DFT results

Formula & System & Theory & Remark & Result \\
\hline
a-In–Ga–Zn–O with cation ratio In:Ga:Zn = 10:1:1 & In atom (bonded to 5 O at 2.05 to 2.23 Å), pristine, quenched model 4 & r2SCAN with semicore states & such values missed their lab check, which had only other elements; a learned potential made the glass & quadrupole coupling C_Q of ¹¹⁵In 141 MHz \\
Si$_3$Ge (P-4m2) with a substitutional B concentration of 2.5×10²⁰/cm³ (0.694% of Si lattice sites) & ordered alloy, periodic array of neutral dopants, site beside 4 Si, at the undoped r2SCAN lattice, site symmetry -42m, no spin-orbit coupling & r²SCAN & the same calculation in HSE06 missed its lab check; another form is close in energy, and other methods may prefer it & optical effective mass of the holes 0.319 m_e; unscreened plasma energy 1.04 eV \\
dipolar dissociation (DD) channel e⁻ + CuH$_2$ → H⁻ + [CuH]⁺ + e⁻ (gas phase) & - & ωB97M-V//ωB97X-D3(BJ) & not checked against measurements & thermochemical threshold energy at 0 K 9.92 eV \\
hydroxyl-covered monoclinic HfO$_2$(-111) with OH densities of 2.3 nm⁻² (terminal) and 2.3 nm⁻² (bridging) & surface Hf atom (bonded to 6 O, and to O of the adsorbate; 1.6 Å below the adsorbate-free surface's top heavy atom; one of 2 alike) beside the adsorbed product of the step O-H* + MoO2Cl2 → O-MoO2Cl* + HCl, at a coverage of 0.76/nm² & r2SCAN on r2SCAN+rVV10 geometries & the product may have lower forms & Bader charge of Hf (ground state) 2.68 e; Bader charge of Hf (with the core hole, counting its charge) 2.83 e \\